Simulation summary

[rev-vdW-DF2 on r²SCAN+rVV10 geometries] amorphous-phase La2Si2O7, reaction La-O + H2O → La-OH + H-O of one molecule with one La-O bond, one typical site: 2.43 Å bond, attacked La with 8 O neighbors, leaving O with 1 Si and 2 La neighbors, angles to the bond 108° and 157° (remark: not checked against measurements; a learned potential made the glass; other bonds change too; the search is unsure in glasses with a metal): energy of the pre-reaction complex relative to the gas-phase molecule and the bare glass = 0.20 eV
[rev-vdW-DF2] C2H5 adsorbed on C49 TiSi2(021) with Si termination (a < c < b setting) (remark: this method missed its lab check): formation energy relative to CH4(g) and H2(g) = 0.39 eV
[rev-vdW-DF2//r²SCAN+rVV10] rearranged form of amorphous Al2O3 with F, after replacing 0.9 O per nm² by 2 F each, reaction O(surface) + 2 HF(g) → 2 F(surface) + H2O(g), 1.11 nm² cell (remark: not checked against measurements; one patch of a glass that a learned potential made): cumulative average reaction energy up to this coverage, starting from zero = -1.36 eV
[r²SCAN+rVV10] aniline adsorbed on amorphous SiO2 with 4.1 Si-CH3 per nm², undissociated, 0.69 molecules/nm² (remark: not checked against measurements; one small patch, and a learned potential made the glass): adsorbate binding energy Eb (more negative = stronger binding) = -0.83 eV